{"formula": "FrK2AgAu2Bi2", "sg": "C2/m", "xc": "TASK", "strong-absorption onset (α = 10 μm⁻¹) [eV]": 2.252, "optical reflectivity at a wavelength of 589 nm [%]": 31.67, "index of refraction at 589 nm": 3.564, "imaginary part of the refractive index at 589 nm": 0.182, "index of refraction at 193 nm": 1.206, "imaginary part of the refractive index at 193 nm": 1.189}
{"formula": "Nb₂O₅", "sg": "Pnma, orthorhombic", "xc": "r2SCAN meta-GGA", "strong-absorption onset (α = 10 μm⁻¹) [eV]": 4.311, "optical reflectivity at a wavelength of 589 nm [%]": 15.15, "index of refraction at 589 nm": 2.275, "imaginary part of the refractive index at 589 nm": 0.000, "index of refraction at 193 nm": 2.077, "imaginary part of the refractive index at 193 nm": 1.367, "measured": "Nb2O5 (B, C2/c): refractive index = 2.64 (at 632.8 nm)"}
{"formula": "ordered Mg₀.₈Zn₀.₂S", "sg": "R-3m, rhombohedral", "case": "on the lattice of Mg4ZnSe5", "xc": "r2SCAN meta-GGA", "strong-absorption onset (α = 10 μm⁻¹) [eV]": 3.545, "optical reflectivity at a wavelength of 589 nm [%]": 18.99, "index of refraction at 589 nm": 2.545, "imaginary part of the refractive index at 589 nm": 0.000, "index of refraction at 193 nm": 1.997, "imaginary part of the refractive index at 193 nm": 2.106}
{"formula": "Mg₂AsN₃", "sg": "Cmc2₁, orthorhombic", "case": "+3.38% shear strain between [100] and [001]", "xc": "HSE06 hybrid DFT", "strong-absorption onset (α = 10 μm⁻¹) [eV]": 5.491, "optical reflectivity at a wavelength of 589 nm [%]": 11.87, "index of refraction at 589 nm": 2.051, "imaginary part of the refractive index at 589 nm": 0.000, "index of refraction at 193 nm": 2.637, "imaginary part of the refractive index at 193 nm": 0.617}
{"formula": "CdGeP₂ chalcopyrite", "xc": "LAK", "strong-absorption onset (α = 10 μm⁻¹) [eV]": 2.286, "optical reflectivity at a wavelength of 589 nm [%]": 34.02, "index of refraction at 589 nm": 3.786, "imaginary part of the refractive index at 589 nm": 0.214, "index of refraction at 193 nm": 1.649, "imaginary part of the refractive index at 193 nm": 2.434, "measured": "refractive index = 3.15 (chalcopyrite, at 10600 nm)"}
{"formula": "SnZnHf₂O₆", "sg": "R3, rhombohedral", "xc": "r2SCAN+rVV10", "strong-absorption onset (α = 10 μm⁻¹) [eV]": 3.629, "optical reflectivity at a wavelength of 589 nm [%]": 12.72, "index of refraction at 589 nm": 2.109, "imaginary part of the refractive index at 589 nm": 0.000, "index of refraction at 193 nm": 2.473, "imaginary part of the refractive index at 193 nm": 1.130}
{"formula": "Cd₅ZnSSe₅", "sg": "P3m1, trigonal", "xc": "r2SCAN meta-GGA", "strong-absorption onset (α = 10 μm⁻¹) [eV]": 2.924, "optical reflectivity at a wavelength of 589 nm [%]": 21.10, "index of refraction at 589 nm": 2.671, "imaginary part of the refractive index at 589 nm": 0.255, "index of refraction at 193 nm": 2.392, "imaginary part of the refractive index at 193 nm": 1.586}
{"formula": "ordered Cs₀.₅K₀.₅GeP", "sg": "P3m1, trigonal", "xc": "LAK", "strong-absorption onset (α = 10 μm⁻¹) [eV]": 2.159, "optical reflectivity at a wavelength of 589 nm [%]": 30.20, "index of refraction at 589 nm": 3.385, "imaginary part of the refractive index at 589 nm": 0.413, "index of refraction at 193 nm": 1.411, "imaginary part of the refractive index at 193 nm": 1.762}
{"formula": "SrHfSb2O8", "sg": "P-3m1", "xc": "HSE12", "strong-absorption onset (α = 10 μm⁻¹) [eV]": 5.505, "optical reflectivity at a wavelength of 589 nm [%]": 8.602, "index of refraction at 589 nm": 1.830, "imaginary part of the refractive index at 589 nm": 0.000, "index of refraction at 193 nm": 2.297, "imaginary part of the refractive index at 193 nm": 0.578}
{"formula": "delafossite AgAlO₂", "sg": "R-3m, rhombohedral", "case": "+0.75% uniaxial strain along [11-20]", "xc": "HSE06 hybrid DFT", "strong-absorption onset (α = 10 μm⁻¹) [eV]": 4.224, "optical reflectivity at a wavelength of 589 nm [%]": 13.27, "index of refraction at 589 nm": 2.146, "imaginary part of the refractive index at 589 nm": 0.000, "index of refraction at 193 nm": 1.836, "imaginary part of the refractive index at 193 nm": 1.278}
{"formula": "monteponite (CdO)", "xc": "LAK", "strong-absorption onset (α = 10 μm⁻¹) [eV]": 2.536, "optical reflectivity at a wavelength of 589 nm [%]": 18.40, "index of refraction at 589 nm": 2.457, "imaginary part of the refractive index at 589 nm": 0.304, "index of refraction at 193 nm": 1.849, "imaginary part of the refractive index at 193 nm": 0.687, "measured": "refractive index = 2.49 (monteponite (halite type), at 589 nm)"}
{"formula": "ordered Hf₀.₅Zr₀.₅SiC₂", "sg": "P3m1, trigonal", "case": "+4.5% biaxial strain in the (0001) plane", "xc": "ωB97X", "strong-absorption onset (α = 10 μm⁻¹) [eV]": 6.404, "optical reflectivity at a wavelength of 589 nm [%]": 17.97, "index of refraction at 589 nm": 2.472, "imaginary part of the refractive index at 589 nm": 0.000, "index of refraction at 193 nm": 3.892, "imaginary part of the refractive index at 193 nm": 0.170}
{"formula": "AgCoRhF6", "sg": "P312", "xc": "HSE06 hybrid DFT", "strong-absorption onset (α = 10 μm⁻¹) [eV]": 3.921, "optical reflectivity at a wavelength of 589 nm [%]": 7.071, "index of refraction at 589 nm": 1.724, "imaginary part of the refractive index at 589 nm": 0.000, "index of refraction at 193 nm": 1.603, "imaginary part of the refractive index at 193 nm": 0.097}
{"formula": "Kr", "sg": "Im-3m", "xc": "rev-vdW-DF2", "strong-absorption onset (α = 10 μm⁻¹) [eV]": 7.657, "optical reflectivity at a wavelength of 589 nm [%]": 3.800, "index of refraction at 589 nm": 1.484, "imaginary part of the refractive index at 589 nm": 0.000, "index of refraction at 193 nm": 1.657, "imaginary part of the refractive index at 193 nm": 0.000, "measured": "Kr (solid, Fm-3m): refractive index = 1.346 (at 546.1 nm, solid at the triple point)"}
{"formula": "Zn2Cd2S2SeTe", "sg": "C2", "xc": "r2SCAN meta-GGA", "strong-absorption onset (α = 10 μm⁻¹) [eV]": 2.983, "optical reflectivity at a wavelength of 589 nm [%]": 22.25, "index of refraction at 589 nm": 2.760, "imaginary part of the refractive index at 589 nm": 0.246, "index of refraction at 193 nm": 1.972, "imaginary part of the refractive index at 193 nm": 1.976}
{"formula": "PoBiBr", "sg": "P3m1", "case": "+3% uniaxial strain along [11-20], other dimensions held", "xc": "r2SCAN+rVV10", "strong-absorption onset (α = 10 μm⁻¹) [eV]": 1.834, "optical reflectivity at a wavelength of 589 nm [%]": 41.77, "index of refraction at 589 nm": 4.496, "imaginary part of the refractive index at 589 nm": 0.824, "index of refraction at 193 nm": 0.653, "imaginary part of the refractive index at 193 nm": 1.230}
{"formula": "YScAl₂N₄", "sg": "I-4m2, tetragonal", "xc": "GGA-PBEsol", "strong-absorption onset (α = 10 μm⁻¹) [eV]": 2.608, "optical reflectivity at a wavelength of 589 nm [%]": 27.68, "index of refraction at 589 nm": 3.194, "imaginary part of the refractive index at 589 nm": 0.278, "index of refraction at 193 nm": 2.840, "imaginary part of the refractive index at 193 nm": 1.909}
{"formula": "perovskite KYbF₃", "xc": "r2SCAN meta-GGA", "strong-absorption onset (α = 10 μm⁻¹) [eV]": 8.524, "optical reflectivity at a wavelength of 589 nm [%]": 3.246, "index of refraction at 589 nm": 1.440, "imaginary part of the refractive index at 589 nm": 0.000, "index of refraction at 193 nm": 1.531, "imaginary part of the refractive index at 193 nm": 0.000}
{"formula": "Ti4O4TeS3", "sg": "I4mm", "xc": "r2SCAN+D3(BJ)", "strong-absorption onset (α = 10 μm⁻¹) [eV]": 1.248, "optical reflectivity at a wavelength of 589 nm [%]": 40.64, "index of refraction at 589 nm": 3.925, "imaginary part of the refractive index at 589 nm": 1.481, "index of refraction at 193 nm": 1.298, "imaginary part of the refractive index at 193 nm": 1.435}
{"formula": "LiICl2", "sg": "P63/mmc", "xc": "r2SCAN meta-GGA", "strong-absorption onset (α = 10 μm⁻¹) [eV]": 3.533, "optical reflectivity at a wavelength of 589 nm [%]": 14.31, "index of refraction at 589 nm": 2.216, "imaginary part of the refractive index at 589 nm": 0.033, "index of refraction at 193 nm": 1.531, "imaginary part of the refractive index at 193 nm": 0.440}
{"formula": "Hf₂TiS₅Se", "sg": "P3m1, trigonal", "xc": "MN15-L", "strong-absorption onset (α = 10 μm⁻¹) [eV]": 1.945, "optical reflectivity at a wavelength of 589 nm [%]": 37.17, "index of refraction at 589 nm": 3.945, "imaginary part of the refractive index at 589 nm": 0.814, "index of refraction at 193 nm": 2.236, "imaginary part of the refractive index at 193 nm": 1.443}
{"formula": "MgZn₅S₆", "sg": "C222, orthorhombic", "case": "-3% uniaxial strain along [001], other dimensions held", "xc": "r2SCAN meta-GGA", "strong-absorption onset (α = 10 μm⁻¹) [eV]": 4.367, "optical reflectivity at a wavelength of 589 nm [%]": 17.16, "index of refraction at 589 nm": 2.414, "imaginary part of the refractive index at 589 nm": 0.000, "index of refraction at 193 nm": 3.197, "imaginary part of the refractive index at 193 nm": 2.071}
{"formula": "AuGa2PSe2", "sg": "I-4m2", "case": "on the lattice of AgGa2PSe2", "xc": "HSE06 hybrid DFT", "strong-absorption onset (α = 10 μm⁻¹) [eV]": 1.846, "optical reflectivity at a wavelength of 589 nm [%]": 29.53, "index of refraction at 589 nm": 3.214, "imaginary part of the refractive index at 589 nm": 0.697, "index of refraction at 193 nm": 2.393, "imaginary part of the refractive index at 193 nm": 1.932}
{"formula": "ordered CsMg₀.₅Zn₀.₅AgS₂", "sg": "C222, orthorhombic", "xc": "HSE06 hybrid DFT", "strong-absorption onset (α = 10 μm⁻¹) [eV]": 4.172, "optical reflectivity at a wavelength of 589 nm [%]": 12.98, "index of refraction at 589 nm": 2.126, "imaginary part of the refractive index at 589 nm": 0.000, "index of refraction at 193 nm": 2.141, "imaginary part of the refractive index at 193 nm": 1.503}
{"formula": "ordered Au₂Cd₀.₅Hg₀.₅Br₄", "sg": "Amm2, orthorhombic", "xc": "r2SCAN meta-GGA", "remark": "doubtful: two programs disagree under PBEsol", "strong-absorption onset (α = 10 μm⁻¹) [eV]": 3.651}
{"formula": "ordered Zn₀.₇₅Mg₀.₂₅S", "sg": "Cmmm, orthorhombic", "xc": "HSE06 hybrid DFT", "strong-absorption onset (α = 10 μm⁻¹) [eV]": 3.773, "optical reflectivity at a wavelength of 589 nm [%]": 21.80, "index of refraction at 589 nm": 2.752, "imaginary part of the refractive index at 589 nm": 0.020, "index of refraction at 193 nm": 2.720, "imaginary part of the refractive index at 193 nm": 2.436}
{"formula": "CaHF", "sg": "P-43m", "xc": "r2SCAN meta-GGA", "strong-absorption onset (α = 10 μm⁻¹) [eV]": 4.231, "optical reflectivity at a wavelength of 589 nm [%]": 6.933, "index of refraction at 589 nm": 1.715, "imaginary part of the refractive index at 589 nm": 0.000, "index of refraction at 193 nm": 1.996, "imaginary part of the refractive index at 193 nm": 0.306}
{"formula": "Ga₃SbSe₂Te₄", "sg": "Pm, monoclinic", "xc": "rev-vdW-DF2", "strong-absorption onset (α = 10 μm⁻¹) [eV]": 0.895, "optical reflectivity at a wavelength of 589 nm [%]": 49.74, "index of refraction at 589 nm": 4.617, "index of refraction at 193 nm": 1.288, "imaginary part of the refractive index at 193 nm": 2.055}
{"formula": "AlVO₄", "sg": "I4₁/amd, tetragonal", "case": "on the lattice of ScVO4", "xc": "N12-SX", "strong-absorption onset (α = 10 μm⁻¹) [eV]": 4.514, "optical reflectivity at a wavelength of 589 nm [%]": 14.09, "index of refraction at 589 nm": 2.202, "imaginary part of the refractive index at 589 nm": 0.000, "index of refraction at 193 nm": 2.429, "imaginary part of the refractive index at 193 nm": 1.147}
{"formula": "ordered Hg₀.₅Mg₀.₅S₀.₇₅Te₀.₂₅", "sg": "Cm, monoclinic", "xc": "r2SCAN meta-GGA", "strong-absorption onset (α = 10 μm⁻¹) [eV]": 2.257, "optical reflectivity at a wavelength of 589 nm [%]": 22.33, "index of refraction at 589 nm": 2.729, "imaginary part of the refractive index at 589 nm": 0.387, "index of refraction at 193 nm": 2.248, "imaginary part of the refractive index at 193 nm": 1.573}
{"formula": "CO₂", "sg": "P4₂/mnm, tetragonal", "xc": "LAK", "strong-absorption onset (α = 10 μm⁻¹) [eV]": 8.799, "optical reflectivity at a wavelength of 589 nm [%]": 3.964, "index of refraction at 589 nm": 1.497, "imaginary part of the refractive index at 589 nm": 0.000, "index of refraction at 193 nm": 1.688, "imaginary part of the refractive index at 193 nm": 0.000, "measured": "CO2 (cubic): refractive index = 1.4 (at 589 nm, solid CO2)"}
{"formula": "Sr2AgO2Br", "sg": "R-3m", "xc": "HSE06 hybrid DFT", "strong-absorption onset (α = 10 μm⁻¹) [eV]": 4.491, "optical reflectivity at a wavelength of 589 nm [%]": 9.959, "index of refraction at 589 nm": 1.922, "imaginary part of the refractive index at 589 nm": 0.000, "index of refraction at 193 nm": 1.371, "imaginary part of the refractive index at 193 nm": 0.683}